Formula	Space group	Case	Method	Remark	Result
TbInSe2	R-3m	-	HSE06 hybrid DFT	4f levels left out	computed bandgap 1.24 eV
CaTiGe	P4/nmm	-	r2SCAN meta-GGA	-	ρ_calc 3.98 g/cm^3; E_compound − E_competing phases 69 meV per atom; atomization energy per atom 4.18 eV/atom; DOS at the Fermi level 0.60 per eV per atom
sulvanite-type Cu₃VSe₄	-	-	r2SCANh	-	formation enthalpy -0.62 eV/atom
Zr3O3N2	C2	(101) surface	r2SCAN meta-GGA	-	surface energy per unit area 1.12 J/m^2
Hf₃Cd₂N₂	P6₃/mmc	-	r2SCAN meta-GGA	-	ρ_calc 11.81 g/cm^3; atomization energy per atom 5.46 eV/atom; DOS at the Fermi level 0.54 per eV per atom
CdGa₂SnAs₄	I4̄2m	-	HSE06+D3	-	computed smallest direct band-gap energy Eg,dir 0.80 eV; computed energy gap including spin-orbit interaction 0.68 eV; ρ_calc 5.68 g/cm^3; E_compound − E_competing phases 23 meV per atom
Mg₃NiTi₄N₈	P4̄m2	-	r2SCAN meta-GGA	-	magnetization M 0.00 Bohr magnetons per atom
Ba31O30(OH)Br	I4mm	-	r2SCAN meta-GGA	-	incompressibility 66 GPa